First-principles data

## KBaBi(10-10) surface in P6_3/mmc, No. 194, 10.5 Å slab
DFT-PBEsol results
theoretical band gap: 0.00 eV

## WTaAs3(100) surface in C2/m, No. 12, 11.0 Å slab
HSE12s results
remark: doubtful: it includes the strain energy of another functional's geometry
surface energy: 0.74 J/m²

## IrCu in P4/nmm, No. 129
DFT-PBEsol results
density of states within about 0.2 eV of the Fermi level: 0.716 states/eV per atom
mean Fermi velocity: 3.478 10⁵ m/s
shear modulus (Hill average): 116.9 GPa
Young's modulus (Hill average): 302.8 GPa
elastic constant C11: 441.4 GPa
elastic constant C12: 166.4 GPa

## SbGaSe2Te in Pm, No. 6
HSE06+D3 results
volume: 28.2 Å³ per atom